LDA run on YScPt2 [P2_1/m, No. 11], Ta_{Y} center, on 1 of 8 sublattice sites finished: near-Fermi-level density of states (DOS, window half-width ≈ 0.4 eV) = 0.550 states/eV per atom
HSE03 run on Ca6GaAu7 [P1, No. 1], pair in the far arrangement finished: near-Fermi-level density of states (DOS, window half-width ≈ 0.4 eV) = 0.421 states/eV per atom
r²SCAN run on SrRuAgP [P4/nmm, No. 129], neutral v_{Sr} center, 32-atom supercell finished: average outward breathing displacement of the defect's nearest neighbours = 0.006 Å, greatest distance moved by any host atom = 0.036 Å
SCAN0 run on Ag2HgSnSe2Te2 [C2, No. 5] finished: computed max. energy gap near EF = 1.023 eV, computed HOMO-LUMO gap = 1.023 eV
GGA-PBEsol run on VCr, (010) thin film, roughly 10 Å in thickness, corresponding to a {110} face of the cubic parent finished: near-Fermi-level density of states (DOS, window half-width ≈ 0.2 eV) = 0.980 states/eV per atom
HSE run on (110)-oriented TiNiAl2 surface [P4/mmm, No. 123], 4.0-Å-thick slab finished: total magnetic moment per atom = 0.2 μB per atom
BLYP run on RuCo2Ni3Al6 [P2/m], (100) surface, 18.1 Å film finished: near-Fermi-level density of states (DOS, window half-width ≈ 0.2 eV) = 0.481 states/eV per atom, DOS spin polarization near EF = 3.69 %, maximum spin magnetic moment on a single atom = 0.221 Bohr magnetons
r²SCAN run on NaCl-type AmAs finished: volume = 26 Å^3/atom
r²SCAN run on PdSn2 [Fm-3m, No. 225] (remark: doubtful) finished: near-Fermi-level density of states (DOS, window half-width ≈ 0.4 eV) = 0.379 states/eV per atom
rVV10 run on USAs [P4/nmm, No. 129], neutral v_{S} center, 24-atom supercell finished: near-Fermi-level density of states (DOS, window half-width ≈ 0.4 eV) = 1.554 states/eV per atom, DOS spin polarization near EF = 67.55 %, total magnetization of the cell = 19.13 Bohr magnetons, maximum spin magnetic moment on a single atom = 2.026 Bohr magnetons
HSE run on CdHg3Mg4S2Se6 [Cm] finished: enthalpy of mixing ΔH_mix from the P3m1 end members Cd2Mg2SSe3 and Hg2Mg2SSe3 = -3.026 meV atom⁻¹
PBEsol+DMFT run on Hf3V [Fm-3m, No. 225] finished: largest lasting magnetic moment of any d shell in the paramagnetic regime = 1.587 Bohr magnetons, largest equal-time local magnetic moment of any d shell = 2.410 Bohr magnetons, quasiparticle mass enhancement factor m*/mb = 2.034
WC run on (110)-oriented IrPt8 surface [I4/mmm, No. 139], 11.7-Å-thick slab (remark: doubtful: it includes the strain energy of another functional's geometry) finished: surface energy = 2.1 J m-2
r²SCAN run on (10-11)-oriented BaCa2Mg2Sn2 surface [R-3m, No. 166], 8.7-Å-thick slab finished: near-Fermi-level density of states (DOS, window half-width ≈ 0.2 eV) = 0.627 states/eV per atom
MS-PBEl run on Y5Ir4Pd [P4/mmm, No. 123], neutral v_{Ir} center (site 1 of 2), 40-site supercell, all Δμ = 0 relative to the elemental phases (remark: doubtful: it includes the strain energy of another functional's geometry) finished: defect formation energy = 1.0 eV
HSE run on Ti2C [I41/amd], Sn substituting for Ti, 1 in 16 finished: near-Fermi-level density of states (DOS, window half-width ≈ 0.4 eV) = 0.359 states/eV per atom
SevenNet-l3i5 (machine-learned potential) run on Ba2SrMg [P4/mmm], Pb substituting for Mg, 1 in 8 finished: substitution energy = -1.2 eV
GGA-PBEsol run on Ni2PtF8 [C2/m], (110) surface, 10.8 Å film (remark: not the ground state) finished: EA = 6.0 eV
r²SCAN run on (10-10)-oriented Fe2Rh3Cu surface [P-3m1, No. 164], 3.6-Å-thick slab finished: E_vac − EF = 4.5 eV
HSE run on (10-10)-oriented MgCd2Se3 surface [P-3m1, No. 164], 13.7-Å-thick slab finished: computed energy gap = 1.4 eV
r²SCAN run on NaLa2TlTe4 [P2/m, No. 10] finished: cell parameter a = 8.091 Å, b lattice parameter = 4.667 Å, c-axis length = 8.287 Å
HSE run on (10-11)-oriented hexagonal Y2O3 surface [P-3m1, No. 164], 5.5-Å-thick slab finished: computed energy gap = 2.3 eV; vs lab value: bulk Y2O3 (Ia-3): band gap = 5.7 eV
HSE run on (11-20)-oriented Ir2Co3Ag surface [P3m1, No. 156], 8.0-Å-thick slab (remark: doubtful: it includes the strain energy of another functional's geometry) finished: surface energy = 1.9 J m-2
HSE run on ordered Cd0.375Hg0.625Se [Pm, No. 6], Bi_{Cd} center (site 1 of 3), on 1 of 6 sublattice sites finished: substitution energy = 2.1 eV